Simulation summary

With MACE-MPA-0 (machine-learned potential), we obtain for AsCdGeP [R3m, #160] a Voigt–Reuss–Hill shear modulus of 6.68 GPa, a Hill Young's modulus EH of 19.16 GPa, an elastic stiffness coefficient c11 of 58.81 GPa, an elastic stiffness coefficient c12 of 50.59 GPa, an elastic stiffness coefficient c13 of 33.70 GPa and an elastic stiffness coefficient c33 of 79.44 GPa.